First-principles data

Ba2LaCu2BiO7 (Pmm2, orthorhombic) | WC (remark: doubtful: it includes the strain energy of another functional's geometry) | E_f: -1.94 eV per atom
MgCdS2O8 (Amm2, orthorhombic) | PBEsol+D3(BJ) | E_f: -1.70 eV per atom
Ta2NbCo9 (R3m, rhombohedral) | DFT-PBEsol | E_f: -0.26 eV per atom
Al6Sb5As (Pm, monoclinic) | WC (remark: doubtful: it includes the strain energy of another functional's geometry) | E_f: -0.18 eV per atom
CoAgCu2 (R-3m) | rSCAN (remark: doubtful: it includes the strain energy of another functional's geometry) | E_f: 0.21 eV per atom
Ge2Si3C3Sn2 (P3m1, trigonal) | DFT (LDA) (remark: doubtful: it includes the strain energy of another functional's geometry) | E_f: 0.36 eV per atom
ordered Mg0.5Zn0.5O (R3m, rhombohedral) | DFT-r2SCAN | E_f: -2.23 eV per atom
Mg4SnSe4Te (R3m) | rev-vdW-DF2 | E_f: -1.03 eV per atom